crystal	symmetry	case	theory	remark	result
anatase-type TiO2 with Zr occupying 1 of the Ti sites in 8 formula units	-	P-42m, stress-free	r2SCAN+rVV10	not checked against measurements	mean distance between titanium and its coordinating neighbours 1.949 angstrom; smallest nearest-neighbor distance around Ti 1.898 angstrom; effective coordination number (ECoN) of Ti 5.9; largest titanium shift from the ideal position 0.08 angstrom; mean distance between zirconium and its coordinating neighbours 2.060 angstrom; smallest nearest-neighbor distance around Zr 2.036 angstrom
Cl solutes at the asymmetric Σ75 52.2° (3 -4 0)/(2 -11 10) interface in fcc Ir	-	lowest-energy structure located, 3.61 solutes per nm²	PBEsol + Landauer transport	the same calculation in r2SCAN missed its lab check on pure metals' clean boundaries; the solute changed the boundary's structure; a lower structure may exist	solute-induced increase in specific grain boundary resistance 0.15 fΩ m²; specific resistance (resistance × area) 0.722 fΩ m²; R̄ (incident from (3 -4 0) grain) 59.9 %; R̄ (incident from (2 -11 10) grain) 59.3 %; Landauer conductance per unit area 0.8254 ×10¹⁵ S/m²
amorphous Ga-Zn oxide (Ga:Zn = 1:1)	-	Ga atom (bonded to 4 O at 1.80 to 1.86 Å), defect-free, quenched sample 2	r2SCAN with semicore states	such values missed their lab check; a learned potential made the glass	quadrupole interaction constant C_Q of the ⁷¹Ga nucleus 11.0 MHz
tetragonal Hf0.5Zr0.5O2 (P42/nmc)	-	polar-phase (111) in-plane lattice, ε∥ = -3%, this phase in its lowest-energy epitaxial orientation, single quasirandom Hf16Zr16O64 supercell	LDA	not checked against measurements; the tetragonal cell is distorted, and is tetragonal only on average	orientationally averaged ε∞ 5.14
bare monoclinic HfO2(-111)	-	C atom (in C9H24HfN3; bonded to 3 H and N; C-N 1.46 Å) of the adsorbed product of the step Hf(NEtMe)4 → Hf(NEtMe)3* + NEtMe*, coverage 0.76 per nm²	r2SCAN on r2SCAN+rVV10 geometries	the product may have lower forms	Bader charge on C in the ground state 0.38 e; Bader atomic charge q(C) in the core-hole final state, hole charge counted -0.74 e; Bader electrons gained by the adsorbate upon core-hole creation (overestimates the charge transfer) 0.19
gas-phase reaction SiH3Et → SiH2Et + H	-	-	CCSD(T)//PBE0-D3(BJ)	-	bond dissociation enthalpy at 298 K 386.9 kJ mol⁻¹
OH⁺ + Os(OH)3 + 2e⁻ fragmentation channel of gas-phase Os(OH)4 under electron impact	-	-	ωB97M-V//ωB97X-D3(BJ)	not checked against measurements; a ground state's spin is unsure	thermochemical threshold Eth(0 K) 16.06 eV
aqueous cleavage of the Si-O bond of Si(OH)2F-OSi(OH)3 (a cluster model of SiO2) by water (helped by acetic acid)	-	3 extra explicit H2O, [etchant] = 1 M, associative pathway	ωB97M-V/SMD//B3LYP-D4	this method missed its lab check	free energy of the product complex with respect to the isolated reactants at 25 °C 20.7 kJ mol⁻¹
anatase TiO2 with 4 Al for Ti and 2 O vacancies in 12 formula units	-	lowest arrangement found, stress-free	r2SCAN+rVV10	this method missed its lab check; these methods wrongly put other TiO2 phases below rutile	energy relative to rutile -91.3 meV per formula unit
NH2/NH-terminated amorphous Si3N4 (4.3 NH2/nm², 4.3 NH/nm²)	-	reaction [C2H3O2]* + Ru(C6H6)(chd) → [C2H3O2]Ru(C6H6)* + chd (Ru(C6H6)(chd) = (benzene)(1,3-cyclohexadiene)ruthenium) at a full inhibitor layer of acetic acid (bound by AcOH + NH2* → C2H3O2* + NH3; 4.3 per nm²), A = 1.16 nm², P = 10 Pa	transition-state theory on rev-vdW-DF2//r2SCAN+rVV10	not checked against measurements; from a constrained structure, not a true saddle; its edge-sharing tetrahedra may be unusually reactive; one patch of a glass that a learned potential made; the slab has a lower form; the true top may be higher; with estimated vibrations	log10(r_net / s⁻¹) per site at 150 °C, competing reactions neglected -34.7; log10(r_net / s⁻¹) per site at 250 °C, competing reactions neglected -28.3; log10(r_net / s⁻¹) per site at 350 °C, competing reactions neglected -23.8
PtGa	P2_13	structure optimized with r2SCAN	HSE06	-	Sharvin conductance per unit area through the (001) plane 0.279 ×10¹⁵ S/m²; Sharvin conductance per unit area through the (110) plane 0.278 ×10¹⁵ S/m²; Sharvin conductance per unit area through the (111) plane 0.283 ×10¹⁵ S/m²
bare TiSi2(001) (C54 phase) vs OH-terminated amorphous HfO2 (6.7 groups/nm²)	-	initial uptake of tetrakis(dimethylamido)hafnium after the inhibitor acetylacetone (enol) (100 Pa; a full layer wherever it stays), precursor partial pressure 10 Pa	transition-state theory on r2SCAN+rVV10 (no better than guessing on published processes)	this method missed its lab check on sticking probabilities; first steps on ideal surfaces, not a film's selectivity; one patch of a glass that a learned potential made; the limits are for a further step that takes 1 s or no time; the slab has a lower form; this approach missed its lab check on selectivity; uptake on HfO2 may be too low	log₁₀ of uptake rate on TiSi2(001) over HfO2 (lower limit, 150 °C) -11.3; log₁₀ of uptake rate on TiSi2(001) over HfO2 (lower limit, 250 °C) -9.2; log₁₀ of uptake rate on TiSi2(001) over HfO2 (lower limit, 350 °C) -7.8; upper bound on log10(r_TiSi2(001)/r_HfO2) at 150 °C -4.4; upper bound on log10(r_TiSi2(001)/r_HfO2) at 250 °C -1.0; upper bound on log10(r_TiSi2(001)/r_HfO2) at 350 °C 1.0
Ru substituting for Ni at the (110) twin boundary in MnP-type NiSi	-	most stable site, one solute atom per 0.68 nm²	r2SCAN	-	shortest Ru-Si distance from the solute 2.34 angstrom; shortest Ru-Ni distance from the solute 2.66 angstrom; atoms-in-molecules (AIM) charge of the Ru solute atom -0.96 e; V_Voronoi of the Ru solute 12.0 Å³
amorphous InGaZnO4 with a surface OH concentration of 6.9 per nm²	-	reaction O-H* + O-ZrCl3* → (O)2ZrCl2* + HCl (later ligand exchange; following O-H* + ZrCl4 → O-ZrCl3* + HCl; the grafted Zr is bonded to one O and one OH of the surface), 1.16 nm² simulation cell	ωB97M-V//r2SCAN+rVV10	r2SCAN+rVV10 missed its lab check on barriers; a higher saddle may lie on the way; a lower path may exist; no saddle was found; one patch of a glass that a learned potential made	Ea 1.43 eV
O-terminated TiN(111) (1 ML of O on the sites of the next N layer, with H on one third of the O atoms)	-	surface Ti atom (bonded to 3 O, and to 2 F of the adsorbate; 1.0 Å above the adsorbate-free surface's top heavy atom) beside reacted F2 (split into 2 × F (on Ti)), areal coverage of 1.08 per square nanometer	r2SCAN+rVV10	an idealized termination; other products may be lower	shortest Ti–O bond length 1.84 angstrom; maximum bond distance r_max(Ti–O) 2.28 angstrom; shortest Ti–F_ads bond distance 1.80 angstrom; d_max(Ti–F) to the adsorbate 1.81 angstrom
interstitial H in amorphous In-Zn oxide (In:Zn = 1:1)	-	charge -1, as a hydroxyl whose O is bonded to Zn at 2.11 Å, In at 2.19 Å, In at 2.40 Å, with the next O 1.8 Å from H	r2SCAN	a learned potential made the glass; this method's wavenumbers just missed their lab check	harmonic vibrational frequency of the O-H stretch 3551 cm^-1; O-H bond length 0.972 angstrom; Bader charge on H 0.57 e
amorphous In-Ga oxide (In:Ga = 1:5)	-	O atom (bonded to 1 In and 2 Ga; 3.68 Å from the defect) at an O vacancy (charge 0; the missing O was bonded to 2 In and 2 Ga; nearest metals In at 2.0 Å, In at 2.0 Å, Ga at 2.1 Å, Ga at 2.5 Å and Ga at 3.1 Å)	HSE06 on r2SCAN geometries	such values missed their lab check; a learned potential made the glass	¹⁷O NMR quadrupolar coupling parameter C_Q 5.68 MHz
adsorbate-free Ru(0001) surface	-	ordered monolayer of the thiol C7H8S (R-SH → RS* + ½ H2, R = benzyl), 4.54 molecules per square nanometre, with 2 in the computational cell	BEEF-vdW on rev-vdW-DF2 geometries	this kind of calculation missed its lab check; such changes were mostly too negative	work function shift relative to the uncoated surface -1.61 eV
gas-phase reaction Mo(MeCp)(CO)(NO) + Si(OH)2(OSiH3)2 → MoH(OSi(OH)(OSiH3)2)(MeCp)(CO)(NO)	-	second reactant: a molecular model of a geminal silanol; surface modeled: silica	transition-state theory with Eckart tunneling on PBE0-D3(BJ)//ωB97X-D3(BJ)	not checked against measurements; overstated, as the saddle lies below the reactants	log10 of the high-pressure-limit rate constant (cm³ molecule⁻¹ s⁻¹) at 100 °C -12.3; log10 of the high-pressure-limit rate constant (cm³ molecule⁻¹ s⁻¹) at 200 °C -13.4; log10 of the high-pressure-limit rate constant (cm³ molecule⁻¹ s⁻¹) at 300 °C -14.1; log10 of the high-pressure-limit rate constant (cm³ molecule⁻¹ s⁻¹) at 400 °C -14.6
W(110) (clean surface)	-	reaction Hf(OtBu)4 → C16H35HfO4* + H* (by C-H scission; Hf(OtBu)4 = tetrakis(tert-butoxo)hafnium) at a full inhibitor layer of butanal (bound by butanal → C4H7O* + ½ H2; 4.0 per nm²), less one molecule per cell,, A = 1.48 nm², P = 10 Pa	transition-state theory on rev-vdW-DF2//r2SCAN+rVV10	not checked against measurements; assumes that the H is carried off; with estimated vibrations	log10(r_net / s⁻¹) per site at 150 °C, competing reactions neglected -6.4; log10(r_net / s⁻¹) per site at 250 °C, competing reactions neglected -6.6; log10(r_net / s⁻¹) per site at 350 °C, competing reactions neglected -6.7
the gas-phase reaction Al(N(CH3)2)F2 → AlHF2 + CH3NCH2	-	-	r2SCAN-D4//PBE0-D3(BJ)	not checked against measurements	ΔrH(298 K) 182.8 kJ mol⁻¹
reactant-side complex (gas-phase ligand exchange, ZnCl2 + AlH(CH3)2 → ZnHCl + Al(CH3)2Cl)	-	singlet state	PBE0-D3(BJ)//ωB97X-D3(BJ)	not checked against measurements	enthalpy at 298 K with respect to the infinitely separated reactants -96.5 kJ mol⁻¹
the (10-14) twin boundary in WC-type WC	-	-	PBEsol + SOC + Landauer transport	the same calculation in r2SCAN missed its lab check on pure metals' clean boundaries	specific resistance (resistance × area) 9.17 fΩ m²; average probability of electron reflection 69.0 %; Landauer conductance per unit area 0.07520 ×10¹⁵ S/m²
wurtzite AlN with Ca on 8.33% of the cation sites and Hf on 8.33% of the cation sites	-	(0001) film at 0% biaxial strain, one quasi-random Al40Ca4Hf4N48 cell	r2SCAN	not checked against measurements	static dielectric constant perpendicular to c at fixed strain 8.74; κ33 (static, fixed strain) 10.98